Within r2SCAN with HSE06 band edges, a substitutional C impurity at the As site in tetragonal CuGa3As2Se2 in P-4m2, tetragonal is found to have a (0/1-) level relative to the valence band maximum of 0.05 eV and a (0/1-) level's depth below the conduction band minimum of 0.92 eV.
Within HSE06, a Cu-on-Ba antisite defect in tetragonal BaCuSeF in P4/nmm, tetragonal (remark: further charges may be stable) is found to have a (0/1-) level relative to the valence band maximum of 0.10 eV, a (0/1-) level's depth below the conduction band minimum of 2.45 eV, a (1-/3-) level relative to the valence band maximum of 1.95 eV and a (1-/3-) level's depth below the conduction band minimum of 0.60 eV.
Within r2SCAN with HSE06 band edges, Zn on In's site in AgZn3InS5 in P1 (site 1a at 0.5 0.74 0.2) (remark: further charges may be stable) is found to have a (0/1-) level relative to the valence band maximum of 0.35 eV and a (0/1-) level's depth below the conduction band minimum of 2.05 eV.
Within HSE06, a substitutional vanadium impurity at the Te site in monoclinic BaTe4O9 in C2/c, monoclinic (site 8f at 0.11 0.17 0.28) is found to have a (1+/0) level relative to the valence band maximum of 2.01 eV and a (1+/0) level's depth below the conduction band minimum of 2.29 eV.